DFT results

crystal & space group & system & method & remark & result \\
\hline
Pt3Ag7 & Pmm2 & (110) surface, 6.9 Å film & vdW-DF-cx & - & work function Φ 4.90 eV \\
Ag2PbSnCl6 & R3 & neutral Ag-on-Cl antisite (site 2 of 2), 30-atom cell & PBE0 & - & calculated largest energy gap near the Fermi level 2.835 eV; calculated energy gap between occupied and unoccupied states 2.835 eV \\
LaNiSi2 & No. 166 & (11-20) facet, 7.8 Å thick layer & AM05 & - & work function Φ 3.31 eV \\
Ag2SnSSe2 & No. 8 & silver-site magnesium, 1 out of 12 & PBEsol & doubtful & substitutional energy -1.82 eV \\
Y2Sc4InN7 & Imm2 & neutral Sc vacancy (site 2 of 4), 28-atom cell, from the pure elements & optB86b-vdW & doubtful: it includes the strain energy of another functional's geometry & E_f 9.51 eV \\
Fr3Bi & No. 225 & (110) facet, 13.3 Å thick layer & r²SCAN+SOC & doubtful: it includes the strain energy of another functional's geometry & specific surface energy 0.13 J m-2 \\
AgCu2BiSe4 & No. 42 & - & LDA & - & D(E) averaged from about 0.4 eV below to about 0.4 eV above E_F 0.583 states/eV per atom \\
Li2HgBr4 & P-42m & neutral Br vacancy, 28-atom cell, from the pure elements & PBEsol & - & E_f 2.49 eV \\
V2AlC MAX phase & - & aluminum-site molybdenum, 1 out of 8 & r2SCAN & - & cell length a 2.881 Å; length of lattice vector c 13.19 Å; ⟨d_NN⟩ (dopant site, 12-fold coordination) 2.815 Å; ΔV/V (per-atom volumes) 0.267 % \\
Mo & No. 229 & silver at a substitutional site, 1 out of 32 & LDA & doubtful: it includes the strain energy of another functional's geometry & substitutional energy 1.68 eV \\
Hf2TiGa2 & P4/mbm & (100) surface, 10.4 Å film & HSE06 & - & D(E) averaged from about 0.2 eV below to about 0.2 eV above E_F 0.390 states/eV per atom; degree of spin polarisation around E_F 16.67 %; largest single-site spin moment (m_max) 1.337 μB \\
Hf3AlN & No. 63 & hafnium-site tantalum (15-fold site), 1 out of 18 & r2SCAN & - & substitutional energy 0.59 eV \\
wolframite-type GaTaO4 & P2/c & (001) surface, 9.9 Å film & r2SCAN & - & specific surface energy 1.58 J m-2 \\
Ni2CuAl2 & No. 156 & - & HSE06 & - & calculated band gap E_g 0.00 eV \\
TiNbCSn & P-3m1 & neutral C vacancy (next to 6 Nb), 32-atom cell & LDA & - & D(E) averaged from about 0.4 eV below to about 0.4 eV above E_F 0.531 states/eV per atom \\
CrB-type HfAl & - & (110) facet, 6.2 Å thick layer & PBEsol & - & work function Φ 3.45 eV \\